Q: What does r²SCAN+rVV10 give for the etch step (*Ge)2(*GeF)GeF + F2(g) → (*Ge)(*GeF)GeF2 + *GeF (F2 breaking the Ge-Ge back bond) on F-terminated Ge(100)-(2×1) (one F per dimer atom) (1.28 nm² surface cell)?
A: The length of the new Ge-F bond in the product (shorter of two) is 1.72 Å and the length of the new Ge-F bond in the product (longer of two) is 1.80 Å.